Crystal  Space group  System  Method  Remark  Specific surface energy [J/m2]
RhIn2  P-62m  (10-10) surface, 6.4 Å film  PET-OMAD-S (machine-learned potential)  -  1.10
MgZn2S3  Imm2  (010) surface, 17.4 Å film  SevenNet-l3i5 (machine-learned potential)  -  0.43
hexagonal YCuSi(11-20) slab  P6_3/mmc  8.2 Å thick film  MACE-MPA-0 (machine-learned potential)  -  1.49
tetragonal BaCu2P2(101) slab  I4/mmm  11.3 Å thick film  MACE-MPA-0 (machine-learned potential)  -  0.54
cubic Cs2KIrF6(110) slab  Fm-3m  9.6 Å thick film  optPBE-vdW  doubtful: it includes the strain energy of another functional's geometry  0.52
Sc2PBi  R-3m  (11-20) surface, 3.8 Å film  BEEF-vdW  doubtful: it includes the strain energy of another functional's geometry  0.86
Cs2PdSb2  Cmcm  (010) surface, 22.6 Å film  DFT (LDA)  doubtful: it includes the strain energy of another functional's geometry  0.19
orthorhombic Hf2Nb2CN2(010) slab  Imm2  8.9 Å thick film  DFT-PBEsol  -  1.87